r²SCAN run on CaRhIn4 (Pmma), (211) surface (remark: on (211), C next to Rh, H to Ca and Rh) finished: energy of CH4's fragments side by side in r2SCAN = 0.29 eV
r²SCAN run on orthorhombic Mg₂ZnO₃ (Immm), (130) slab finished: ionization potential = 5.03 eV
HSE06 run on Ca2AsI (R-3m) finished: calculated least direct gap = 2.56 eV
r²SCAN run on tetragonal Sr₈Pd₂₃AuO₃₂ (I4̄m2), (101) slab finished: surface energy = 1.64 J/m²
r²SCAN run on cubic ZrZn (Pm3̄m), (221) slab finished: work function = 3.67 eV
r²SCAN, of the electrons alone, at long wavelengths run on Ruddlesden-Popper Ba₂SnO₄ finished: birefringence = 0.027, refractive index = 1.998
r²SCAN+rVV10 run on triclinic La₁₂Sn₅Se₂₈ (P1), (001) slab finished: surface energy = 0.68 J/m²
r²SCAN run on orthorhombic CaAgIn₄ (Cmcm) finished: bulk modulus = 51 GPa